We ran r²SCAN on a (110) slab of rock-salt rubidium fluoride (space group Fm-3m, No. 225) (outermost layer RbF, subsurface RbF, from the bulk band edges) and found that its electron affinity (EA) is -0.12 eV. When a (001) slab of divanadium phosphide (space group Pnma, No. 62) (outermost layer V, subsurface P) is calculated with r²SCAN, the work function φ is 4.48 eV. When interstitial S in WSeS (space group P-6m2) (in the growth that favours it most) is calculated with r2SCAN+rVV10 with HSE06 band edges (remark: further charges may be stable), the defect formation energy at mid-gap is 3.69 eV. When a (210) slab of BaO4Sr3 (space group Pm-3m, No. 221) (outermost layer BaO (out of BaSrO2), subsurface Sr2O2, from the bulk band edges) is calculated with r²SCAN, the ionization potential is 2.85 eV.